suspended 6-cation-layer-thick TiO2 membrane cut parallel to the (101) plane of anatase (I41/amd), 2×1 in-plane supercell, bare slab, 1 Ca replacing Ti plus 1 O vacancy in a 39 Å² cell, dopants in the film's middle layers; r2SCAN+rVV10 (remark: not checked against measurements); solution energy (taking up rock-salt CaO and giving off rutile TiO2): 1.554 eV per Ca; magnitude of the change on doping in the vacuum-level step: 0.06 eV
protolytic elimination of HF from SiF4 + HN(CH3)2 to form SiF3N(CH3)2 in the gas phase; ωB97M-V//ωB97X-D3(BJ); Eckart tunneling factor at the highest transition state (100 °C): 1.3; Eckart tunneling factor at the highest transition state (200 °C): 1.2; Eckart tunneling factor at the highest transition state (300 °C): 1.1; Eckart tunneling factor at the highest transition state (400 °C): 1.1
clean GaAs(110), reaction CCl4(g) → CCl3* + Cl* (dissociative adsorption; CCl3 goes to the As atom and Cl to the Ga atom) at two top atoms that face each other across a trough (bare Ga and bare As), 1.35 nm² cell; r2SCAN+rVV10 (remark: this method missed its lab check on barriers; its electronic state is in doubt; the path was followed in a higher electronic state); activation barrier (from the adsorbed state): 0.39 eV; transition-state energy (relative to the separated reactants): -0.06 eV; reverse barrier: 1.46 eV; overall barrier (largest rise from any state to a later one): 0.39 eV
(2×2) phase of fcc-site O on Pt(111) at 1/4 ML coverage, C atom (in C10H9Ru; bonded to 2 C and Ru, and to Pt of the surface) of the adsorbed product of the step RuCp2 → C10H9Ru* + H* (RuCp2 dissociates at a C-H bond of a ring), adsorption density 0.94 nm⁻²; r2SCAN ΔSCF on r2SCAN+rVV10 geometries (remark: not checked against measurements; the program warned about the relaxation's electronic state; the product may have lower forms); core-level C 1s binding-energy shift (relative to C bonded to H, 2 C and Ru in gaseous RuCp2, after adding the adsorbate-free surface's work function): 0.07 eV; initial-state part of the C 1s shift (relative to C bonded to H, 2 C and Ru in gaseous RuCp2, after adding the adsorbate-free surface's work function): 2.95 eV; final-state (screening) part of the C 1s shift (relative to C bonded to H, 2 C and Ru in gaseous RuCp2, after adding the adsorbate-free surface's work function): -2.88 eV
cassiterite (SnO2), Os atom occupying a Sn lattice site, charge +1, spin 3/2, about D2h symmetry, nucleus: Sn with 6 O at 2.05 to 2.13 Å, 3.74 Å from the atom with the most spin, mean of 4 alike; PBEsol on HSE06 geometries (remark: the isotropic part lacks core polarization); isotropic ¹¹⁹Sn hyperfine coupling a: -24.7 MHz; axial ¹¹⁹Sn hyperfine coupling b (A∥ = a + 2b): -1.69 MHz
amorphous In-Ga-Zn-O (In:Ga:Zn = 3:2:1), O atom (bonded to 2 In, 1 Ga and 1 Zn at 1.93 to 2.27 Å), pristine structure from quench run 7; r²SCAN (remark: such values missed their lab check; a learned potential made the glass); quadrupole coupling C_Q of ¹⁷O: 3.18 MHz; field-gradient asymmetry η: 0.14
α-cristobalite SiO2(101) with 4.9 single silanols per nm², Ta atom (in C8H24N4O3Ta; bonded to 4 N and O, and to O of the surface) of the adsorbed product of the step O-Ta(NMe2)4* + O3 → O-Ta(NMe2)3(NMeCH2-OOOH)* (earlier: Ta(NMe2)5 binds at O-H and loses NMe2 as HNMe2), coverage 0.61 per nm²; r2SCAN ΔSCF on r2SCAN+rVV10 geometries (remark: not checked against measurements; the product may have lower forms; less sure for a transition metal in a compound); core-level Ta 4f7/2 binding-energy shift (relative to Ta bonded to 5 N in gaseous Ta(NMe2)5): 1.23 eV; initial-state part of the Ta 4f7/2 shift (relative to Ta bonded to 5 N in gaseous Ta(NMe2)5): 1.73 eV; final-state (screening) part of the Ta 4f7/2 shift (relative to Ta bonded to 5 N in gaseous Ta(NMe2)5): -0.50 eV
amorphous In-Ga-Zn-O (In:Ga:Zn = 5:1:3), O atom (bonded to 1 In, 1 Ga and 1 Zn; 2.66 Å from the defect) at interstitial H (charge -1; as H on metal; nearest metals Zn at 1.7 Å, In at 1.9 Å, Zn at 2.5 Å, Ga at 2.9 Å and In at 3.2 Å); LAK on r2SCAN geometries (remark: such values missed their lab check; a learned potential made the glass; usually not the lowest form at this charge); quadrupole coupling C_Q of ¹⁷O: 4.74 MHz
gas-phase dissociation SeCl(OtBu) → Se(OtBu) + Cl; ωB97M-V//ωB97X-D3(BJ) (remark: not checked against measurements); bond dissociation energy at 0 K: 2.63 eV
one B atom on free-standing monolayer 1H-MoS2 with two S vacancies, one in each face and as close as they can be, at the transition state for passing through; r2SCAN+rVV10 (remark: bonds of the sheet break open); distance from the sheet's mid-plane: 0.00 Å; Bader charge of B: -0.57 e; magnetic moment in the PAW sphere of B: 0.03 μB; shortest distance from the guest B to the sheet's Mo: 1.97 Å; largest displacement of an atom of the sheet: 0.38 Å; deformation energy of the sheet: 1.64 eV
the gas-phase dissociative ionization e⁻ + WCl5(OSiMe3) → WCl5 + OSiMe3⁺ (rearranged) + 2 e⁻; PBE0-D3(BJ)//ωB97X-D3(BJ) (remark: not checked against measurements); thermochemical threshold energy at 0 K: 9.54 eV
wurtzite AlN, Ge–H defect pair (Ge_{Al}–H_{i}), charge -1, spin 1/2, about Cs symmetry, nucleus: N with 3 Al at 1.84 Å, 2.3 Å from the atom with the most spin; HSE06 (remark: this charge is never the stable one); net p spin on the atom (in its PAW sphere): 0.098 electrons